Simulation summary

[rVV10] trigonal MoSeTe (P3m1), two-dimensional structure, N = 2 layers (remark: doubtful): E_vac − E_VBM = 5.63 eV
[PBEsol] hexagonal Ti3Zr (P63/mmc), (0001) slab, d_slab = 9.4 Å: surface energy γ = 2.00 J/m²
[r²SCAN] L12 MgAg3 (Pm-3m), (111) surface, 9.4 Å film: mean nearest-neighbor separation = 2.874 Å, z_max − z_min of the slab's atomic positions = 7.228 Å, minimum atomic pair distance r_min = 2.855 Å
[PBEsol] monoclinic GeN2OSi (Cc), (010) slab, d_slab = 11.3 Å: surface energy γ = 1.91 J/m²
[PBEsol] Fe3PtNi2 (C2/m), (100) surface, 11.5 Å film: mean nearest-neighbor separation = 2.447 Å, z_max − z_min of the slab's atomic positions = 10.00 Å, minimum atomic pair distance r_min = 2.361 Å
[PBE] rhombohedral Pb4SeSnTe4 (R3m), (11-20) slab, d_slab = 9.1 Å: mean nearest-neighbor separation = 2.998 Å, z_max − z_min of the slab's atomic positions = 7.333 Å, minimum atomic pair distance r_min = 2.766 Å
[r²SCAN] monoclinic AlGa4InN6 (Cm): minimum atomic pair distance r_min = 1.884 Å
[PBEsol] Bi2SSeTe, two-dimensional structure: electron affinity χ = 4.93 eV
[PBEsol] HfTiO4 (C2/m), (001) surface, 21.7 Å film: calculated bandgap = 2.88 eV; vs experiment: HfTiO4 (orthorhombic, Pbcn): optical gap 3.42 eV (film, annealed, indirect allowed transition, XPS Hf:Ti 0.38:0.62, optical absorption)
[PET-OMat-S (machine-learned potential)] rhombohedral AlBr6Sc (R-3): heat of formation = -1.44 eV atom⁻¹
[SevenNet-0 (machine-learned potential)] Rh3Co7Ru2 (P321): volume = 12.3 Å3/atom
[PBE] orthorhombic C4Hf7N4Ti (Pmm2), neutral V_C (next to 4 Hf and 2 Ti), vs. pure elements, 32 atoms/cell: E_f = 1.86 eV
[HSE06] MoTe2, two-dimensional structure: calculated bandgap = 1.53 eV
[SCAN] chalcopyrite GeMgP2, (110) slab, d_slab = 4.1 Å (remark: doubtful: it includes the strain energy of another functional's geometry): surface energy γ = 0.70 J/m²
[PBEsol+D3] monoclinic C4CaMg (Cm), (010) slab, d_slab = 7.4 Å: electron affinity χ = 3.30 eV
[MACE-MPA-0+D3(BJ) (machine-learned potential)] trigonal HfS5SeZr2 (P3m1), As_Se, 1 out of 4: energy of substitution = 1.93 eV
[revPBE] cubic Cl6Cs2Ge (Fm-3m), (111) slab, d_slab = 17.7 Å: E_vac − E_VBM = 6.49 eV
[PET-OMAD-S (machine-learned potential)] Ga6AlInP8 (Pm): excess enthalpy over a mechanical mixture of R3m Ga3AlP4 and R3m Ga3InP4 = -1.055 meV/atom
[r²SCAN] InSbSe3, sheet (remark: doubtful): electron affinity χ = 4.45 eV
[PBEsol] L12 Fe3Ni, (111) slab, d_slab = 6.0 Å: mean nearest-neighbor separation = 2.451 Å, z_max − z_min of the slab's atomic positions = 4.181 Å, minimum atomic pair distance r_min = 2.442 Å
[HSE06] monoclinic As2Se3 (C2/m), two-dimensional structure, N = 2 layers: calculated bandgap = 1.23 eV; vs experiment: bulk As2Se3 (amorphous): optical gap 1.8 eV (300 K, optical absorption)
[MACE-MPA-0 (machine-learned potential)] tetragonal As4GaIn4P (I-4m2): volume = 27.9 Å3/atom
[PBE] rhombohedral AlGaMgO4 (R3m), (11-20) slab, d_slab = 7.9 Å: E_vac − E_VBM = 5.78 eV
[r²SCAN] YSc5N6 (C2/m) (remark: doubtful): effective mass of electrons = 0.23 m_0
[PBEsol] hexagonal AgCaP (P-62m), Cd_Ag, 1 out of 9: unit-cell edge length a = 6.942 Å, unit-cell edge length c = 4.182 Å, ⟨d⟩ from the doped site to its 12 NNs = 3.030 Å, ΔV_atom/V_atom = 1.164 %
[r²SCAN] monoclinic AlIn3N6Sc2 (C2/m): volume = 11.6 Å3/atom
[PBE+D3(BJ)] tetragonal BeLiP (P4/nmm) (remark: doubtful: it includes the strain energy of another functional's geometry): heat of formation = -0.62 eV atom⁻¹
[LDA] Si4Ge3Sn (Pm), Bi substituting for Ge (next to 2 Ge and 2 Si), 8.33% Bi: calculated E_gap (HOMO-LUMO) = 0.000 eV
[PBE] shandite-type Ni3Sn2S2 (R-3m), Sb substituting for Sn (8-fold site), 1 in 8 (remark: doubtful): density of states within about 0.4 eV of the Fermi energy = 0.457 states/eV per atom
[revPBE] monoclinic Al3As2P (Cc) (remark: doubtful: it includes the strain energy of another functional's geometry): heat of formation = -0.53 eV atom⁻¹
[PBE] monoclinic AgCLiO3 (P21) (remark: doubtful): hole effective mass (harmonic mean over directions) = 2.050 m_0
[r²SCAN] Cu (Fm-3m), (001) surface, 5.4 Å film (remark: doubtful): density of states within about 0.2 eV of the Fermi energy = 0.345 states/eV per atom